DFT results

When NbF5(OH)⁻ (aq) (octahedral coordination, spin singlet) is calculated with ωB97M-V/SMD//B3LYP-D4 with no outer waters, the HOMO energy is -12.119 eV, the energy of the lowest unoccupied molecular orbital (which may be diffuse) is 0.247 eV, the ΔG_solv (implicit solvent) is -233.7 kJ mol⁻¹ and the molecular dipole moment referenced to the center of mass is 5.73 D. We ran ωB97M-V/SMD//B3LYP-D4 with no outer waters on [Bi(C2H3N3)(H2O)7]3+ in water (square antiprismatic, singlet, ligand bound by 1 ring N, protonated at ring N; ligand, in any protonation state: 1,2,4-triazole) and found that its HOMO energy is -10.838 eV, its energy of the lowest unoccupied molecular orbital (which may be diffuse) is 0.346 eV, its ΔG_solv (implicit solvent) is -1697.3 kJ mol⁻¹ and its molecular dipole moment referenced to the center of mass is 4.91 D. When [Zn(C4H5O6)(H2O)4]⁺ in aqueous solution (octahedral, singlet, ligand bound by 1 alcohol OH and 1 carboxyl O, protonated at alcohol O, carboxyl O and coordinated alcohol O; ligand, in any protonation state: L-tartrate) is calculated with ωB97M-V/SMD//B3LYP-D4 with no outer waters, the HOMO energy is -10.107 eV, the energy of the lowest unoccupied molecular orbital (which may be diffuse) is 0.350 eV, the ΔG_solv (implicit solvent) is -443.0 kJ mol⁻¹ and the molecular dipole moment referenced to the center of mass is 17.96 D. When aqueous [PtCl3(H2O)]⁻ (square planar, singlet) is calculated with ωB97M-V/SMD//B3LYP-D4 with no outer waters, the HOMO energy is -8.670 eV, the energy of the lowest unoccupied molecular orbital (which may be diffuse) is 0.276 eV, the ΔG_solv (implicit solvent) is -247.2 kJ mol⁻¹ and the molecular dipole moment referenced to the center of mass is 9.06 D. We ran ωB97M-V/SMD//B3LYP-D4 with no outer waters on Zr(O2)(OH)3(H2O)⁻ (aq) (roughly trigonal prismatic, singlet, ligand bound by 2 O; ligand, in any protonation state: peroxide) and found that its HOMO energy is -8.745 eV, its energy of the lowest unoccupied molecular orbital (which may be diffuse) is 0.759 eV, its ΔG_solv (implicit solvent) is -343.0 kJ mol⁻¹ and its molecular dipole moment referenced to the center of mass is 6.67 D. We ran ωB97M-V/SMD//B3LYP-D4 with no outer waters on aqueous [Fe(NH3)3(H2O)3]³⁺ (octahedral, sextet) and found that its HOMO energy is -11.689 eV, its energy of the lowest unoccupied molecular orbital (which may be diffuse) is -2.194 eV, its ΔG_solv (implicit solvent) is -1870.3 kJ mol⁻¹ and its molecular dipole moment referenced to the center of mass is 2.42 D. When Ni(C2H8N2)(H2O)4²⁺ (aq) (octahedral, triplet, ligand bound by 2 amine N; ligand, in any protonation state: ethylenediamine) is calculated with ωB97M-V/SMD//B3LYP-D4 with no outer waters, the HOMO energy is -9.760 eV, the energy of the lowest unoccupied molecular orbital (which may be diffuse) is 0.498 eV, the ΔG_solv (implicit solvent) is -851.0 kJ mol⁻¹ and the molecular dipole moment referenced to the center of mass is 2.48 D. We ran ωB97M-V/SMD//B3LYP-D4 with no outer waters on Fe(C7H6N2)(OH)(H2O)4²⁺ (aq) (octahedral, sextet, ligand bound by 1 ring N, protonated at ring N; ligand, in any protonation state: benzimidazole) and found that its HOMO energy is -9.155 eV, its energy of the lowest unoccupied molecular orbital (which may be diffuse) is -1.479 eV, its ΔG_solv (implicit solvent) is -845.4 kJ mol⁻¹ and its molecular dipole moment referenced to the center of mass is 12.65 D. We ran ωB97M-V/SMD//B3LYP-D4 with no outer waters on aqueous [B(C2H4NO2)(OH)2] (tetrahedral, singlet, ligand bound by 1 amine N and 1 carboxyl O; ligand, in any protonation state: glycinate) and found that its HOMO energy is -10.621 eV, its energy of the lowest unoccupied molecular orbital (which may be diffuse) is 0.705 eV, its ΔG_solv (implicit solvent) is -114.6 kJ mol⁻¹ and its dipole moment is 9.89 D. When Mo(H2PO4)(H2O)5²⁺ (aq) (octahedral, quartet, ligand bound by 1 phosphoryl O, protonated at phosphoryl O ×2; ligand, in any protonation state: phosphate) is calculated with ωB97M-V/SMD//B3LYP-D4 with no outer waters, the HOMO energy is -9.224 eV, the energy of the lowest unoccupied molecular orbital (which may be diffuse) is 0.320 eV, the ΔG_solv (implicit solvent) is -988.3 kJ mol⁻¹ and the molecular dipole moment referenced to the center of mass is 20.69 D. When Ru(C2H4N4)(OH)(H2O)4²⁺ (aq) (octahedral, doublet, ligand bound by 1 ring N, protonated at ring N; ligand, in any protonation state: 3-amino-1,2,4-triazole) is calculated with ωB97M-V/SMD//B3LYP-D4 with no outer waters, the HOMO energy is -9.028 eV, the energy of the lowest unoccupied molecular orbital (which may be diffuse) is -0.784 eV, the ΔG_solv (implicit solvent) is -881.8 kJ mol⁻¹ and the molecular dipole moment referenced to the center of mass is 11.84 D. When aqueous [BaCl(OH)(H2O)7] (distorted tricapped trigonal prismatic, singlet) is calculated with ωB97M-V/SMD//B3LYP-D4 with no outer waters, the HOMO energy is -9.785 eV, the energy of the lowest unoccupied molecular orbital (which may be diffuse) is 0.340 eV, the ΔG_solv (implicit solvent) is -167.7 kJ mol⁻¹ and the dipole moment is 14.73 D. We ran ωB97M-V/SMD//B3LYP-D4 with no outer waters on the [WO4]²⁻ anion in water (tetrahedral coordination, spin singlet) and found that its HOMO energy is -9.658 eV, its energy of the lowest unoccupied molecular orbital (which may be diffuse) is 1.085 eV, its ΔG_solv (implicit solvent) is -933.3 kJ mol⁻¹ and its molecular dipole moment referenced to the center of mass is 0.00 D. We ran ωB97M-V/SMD//B3LYP-D4 with no outer waters on the [HfCl3(OH)3]²⁻ anion in water (octahedral coordination, spin singlet) and found that its HOMO energy is -9.527 eV, its energy of the lowest unoccupied molecular orbital (which may be diffuse) is 0.725 eV, its ΔG_solv (implicit solvent) is -755.9 kJ mol⁻¹ and its molecular dipole moment referenced to the center of mass is 1.88 D. We ran ωB97M-V/SMD//B3LYP-D4 with no outer waters on [Al(C2H5O7P2)(H2O)4]⁰(aq) (octahedral, singlet, ligand bound by 2 phosphoryl O, protonated at alcohol O and phosphoryl O; ligand, in any protonation state: 1-hydroxyethane-1,1-diphosphonate) and found that its HOMO energy is -9.635 eV, its energy of the lowest unoccupied molecular orbital (which may be diffuse) is 0.498 eV, its ΔG_solv (implicit solvent) is -334.8 kJ mol⁻¹ and its dipole moment is 26.26 D. We ran ωB97M-V/SMD//B3LYP-D4 with no outer waters on [Ru(C7H4O3)(H2O)4]⁺ in aqueous solution (octahedral, doublet, ligand bound by 1 carboxyl O and 1 phenolic O; ligand, in any protonation state: salicylate) and found that its HOMO energy is -8.463 eV, its energy of the lowest unoccupied molecular orbital (which may be diffuse) is -0.913 eV, its ΔG_solv (implicit solvent) is -414.2 kJ mol⁻¹ and its molecular dipole moment referenced to the center of mass is 18.91 D.